Computed values

HSE06 run on monoclinic Mn2 O8 Sn3 in No. 12 finished: computed bandgap energy = 2.13 eV
r²SCAN run on hexagonal Co1 Mg2 Sn1 in No. 194 finished: C11 = 148 GPa, C12 = 69.8 GPa, C13 = 30.0 GPa, C33 = 110 GPa, C44 = 49.4 GPa
r²SCAN run on Pd2PtGe2 in Cmc21 finished: avg. Bader vol. (Pd) = 16.3 Å³, avg. Bader vol. (Pt) = 19.7 Å³, avg. Bader vol. (Ge) = 13.8 Å³
r2SCAN+rVV10 run on C9H11Br2NO5 in P-1 finished: average Bader charge of C = 0.32 e, average Bader charge of H = 0.12 e, average Bader charge of O = -0.90 e, average Bader charge of N = 0.50 e, average Bader charge of Br = -0.10 e
r²SCAN run on cubic Al1 Pd24 Y8 in No. 221 finished: cell volume per atom = 17.2 Å^3/atom
r²SCAN run on monoclinic Ba2 N1 Rh2 Sn2 in No. 12 (remark: metallic, and in good metals electrons carry most of the heat) finished: bulk-to-shear modulus ratio = 2.41, speed of sound (longitudinal) = 3.45 km s⁻¹, transverse wave speed cT = 1.78 km s⁻¹, average elastic wave velocity vm = 2.00 km s⁻¹, θD = 202 K, minimum lattice thermal conductivity κ_min = 0.45 W/m·K
r²SCAN run on CaScSn in P4/nmm finished: total solar absorptance of an opaque surface = 57 %, daylight transmission at 10 nm thickness = 29 %, spectral width of the indefinite-permittivity range = 0.00 eV, absorptive part ε2 of the interband dielectric function averaged from 800 to 2500 nm = 9.3
r²SCAN run on Sc6CoBi2 in P-62m finished: real part of the dielectric function at 633 nm = 4.1, imaginary dielectric function ε2(633 nm) = 16
r²SCAN run on tetragonal copper iron tin sulphide (Cu2FeSnS4) in No. 111 finished: average Bader charge of Cu = 0.55 e, average Bader charge of Fe = 1.05 e, average Bader charge of Sn = 1.48 e, average Bader charge of S = -0.91 e
r2SCAN+rVV10 run on C13H8CuN4O6 in P-1 finished: electron effective mass me* (19° off the b-axis) = 11 m₀, electron effective mass at 2° from the c axis = 34 m₀
r²SCAN run on hexagonal Pt3 Y1 in No. 194 finished: abs. cross section per particle volume (small sphere in water, 400–700 nm) = 9.6 μm²/μm³, abs. cross section per particle volume (small sphere in water, 700–1350 nm) = 6.0 μm²/μm³
r²SCAN run on rhombohedral Cs2 Cu3 F12 Zr1 in No. 166 finished: bulk-to-shear modulus ratio = 2.02, speed of sound (longitudinal) = 3.92 km s⁻¹, transverse wave speed cT = 2.14 km s⁻¹, average elastic wave velocity vm = 2.39 km s⁻¹, θD = 277 K, minimum lattice thermal conductivity κ_min = 0.70 W/m·K
HSE06 run on TlMgUBr6 in P-31c finished: computed bandgap energy = 2.91 eV
r²SCAN run on monoclinic H6 Li4 Zn1 in No. 9 finished: NN Zn–H separation = 1.61 Å, NN Li–H separation = 1.87 Å
r²SCAN run on tetragonal Ca1 Hf1 Ir2 Nb1 in No. 119 finished: partial DOS of Ca 3d states at EF per eV and Ca atom = 0.27, partial DOS of Hf 5d states at EF per eV and Hf atom = 0.55, partial DOS of Nb 4d states at EF per eV and Nb atom = 0.94, partial DOS of Ir 5d states at EF per eV and Ir atom = 0.21
r2SCAN+rVV10 run on monoclinic Cl6 Cu1 Pb2 in No. 14 finished: electron effective mass me* along the c direction = 9.9 m₀, electron effective mass perpendicular to the bc plane = 19 m₀, electron m* (∥ b) = 34 m₀
r2SCAN+U run on Ca2NiSbO6 in P-1 finished: μ0M = 0.10 T
r²SCAN run on BaMgO2 in Cmcm finished: average Bader charge of Ba = 1.50 e, average Bader charge of Mg = 1.71 e, average Bader charge of O = -1.61 e
r2SCAN shifted to the HSE06 gap+SOC run on Bi5Al3Br12 in R-3c finished: computed absorption onset energy minus bandgap = 0.02 eV, energy at which direct absorption first reaches 10 per micrometre = 2.67 eV, absorption coefficient at 589 nm from direct transitions = 3.4 per μm, ideal solar cell efficiency for a 0.5 μm thick absorber with direct absorption only = 21.0 %
r²SCAN run on tetragonal Ag1 Pt2 Y2 in No. 127 finished: C11 = 137 GPa, C12 = 92.0 GPa, C13 = 86.5 GPa, C33 = 147 GPa, C44 = 43.5 GPa, C66 = 43.7 GPa
r²SCAN run on tetragonal Mo4 Pd1 V5 in No. 123 finished: partial DOS of V 3d states at EF per eV and V atom = 0.84, partial DOS of Mo 4d states at EF per eV and Mo atom = 0.43, partial DOS of Pd 4d states at EF per eV and Pd atom = 0.40
r²SCAN run on monoclinic Al2 Au1 La2 in No. 12 finished: NN Au–Al separation = 2.68 Å, NN La–Au separation = 3.23 Å, NN La–Al separation = 3.24 Å
r2SCAN+rVV10 run on monoclinic C14H20BN in No. 11 finished: cell volume per atom = 7.8 Å^3/atom
r²SCAN run on orthorhombic Ir1 Mn2 in No. 62 finished: volume dependence of the magnetic moment, ∂ln m/∂ln V = 0.80, K = 156 GPa
r²SCAN run on trigonal H6 K1 Rb3 Tl2 in No. 164 finished: conduction-band effective mass = 0.41 m₀
r²SCAN run on monoclinic Au1 Co1 Hf4 P2 in No. 6 finished: magnetization M = 0.00 μB per atom
HSE06 run on trigonal Ag1 Ir1 O6 Pd1 in No. 163 finished: computed bandgap energy = 0.00 eV
r²SCAN run on orthorhombic Al5 Co6 Hf1 in No. 65 finished: magnetization M = 0.00 μB per atom
r2SCAN+rVV10 run on rhombohedral Bi8 S3 in No. 166 finished: computed electronic band gap Eg with SOC included = 0.00 eV
r²SCAN run on orthorhombic Al9 Cu2 Sr3 in No. 71 finished: partial DOS of Sr 4d states at EF per eV and Sr atom = 0.54, partial DOS of Cu 3d states at EF per eV and Cu atom = 0.074, partial DOS of Al 3p states at EF per eV and Al atom = 0.27
r²SCAN run on Sr2MnPt2 in Immm finished: formation enthalpy = -0.74 eV atom⁻¹
r2SCAN+U run on monoclinic Cl2 F1 Mn1 in No. 12 finished: conduction-band effective mass = 0.83 m₀